DFT results

According to PBE, the LaIrGe3 (100) surface (I4mm, no. 107) (t_film = 11.2 Å) has a work function φ of 3.96 eV. According to PBEsol, a (001) surface slab of ZrC (roughly 9 Å in thickness, outermost Zr sites occupied by Ta) (remark: doubtful) has a work function φ of 4.09 eV. According to PBEsol, the CoAgAl (11-20) surface (P3m1, no. 156) (t_film = 4.2 Å) has a work function φ of 4.03 eV. According to r2SCAN, the TiAl (11-20) surface (P-6m2, no. 187) (t_film = 5.8 Å) has a work function φ of 3.47 eV.